DFT results

compound & space group & theory & density of electronic states g(E) within roughly 0.4 eV on either side of the Fermi level [states/eV per atom] \\
\hline
Si4Ge3Sn & P3m1 & DFT (PBE) & 0.098 \\